DFT results

CuLa (2 1 1) surface (Pm-3m) | DFT-PBE | work function: 2.79 eV
CN|Si4|H with 10×10¹² electrons per cm² | VASP (PBE, rigid bands) | Stark shift of the gap: -18 meV | gate voltage: -2.56 V | capacitance-equivalent thickness: 1.84 nm
Ni3Te2 (P2_1/m) | DFT-r2SCAN | computed band gap: 0.00 eV
TlAsSe2 (P1) | DFT-r2SCAN | density: 6.01 g/cm³ | energy above competing phases: 9 meV/atom | cohesive energy: 2.79 eV/atom
AcRuSi3 (I4mm), (101) surface | DFT-r2SCAN | surface energy: 1.47 J/m²
AuIr3Rh6 (P4/mmm) | DFT-PBEsol | net moment: 0.00 μB per atom
GaP, doped with 10^18.3 cm⁻³ Mg, grown at 900 °C with anion share 0.6 | HSE (33% exact exchange) defect and phase energies in mass action | supersaturation: 0.0864 eV
LiO2Sb (0 1 0) surface (C2/c) | HSE06, with the vacuum from r2SCAN+rVV10 | ionisation energy by HSE06: 5.58 eV | electron affinity by HSE06 at the most stable face: 2.81 eV